Calculated properties

Q: What does LDA give for the perovskite compound SrHfO3 ((110) film at 0% biaxial strain, space group P-1, pseudocubic axes a ≤ b) (remark: the same calculation in r2SCAN+rVV10 missed its lab check; r2SCAN+rVV10 missed a lab check of how strain shifts anatase's soft mode)?
A: The b-axis soft-mode frequency is 141 cm^-1, the soft phonon frequency for polarization along c is 141 cm^-1, the ratio of the soft-mode dielectric strength to the ionic permittivity along b is 0.12 and the fractional soft-mode contribution to ε_ion along c is 0.13.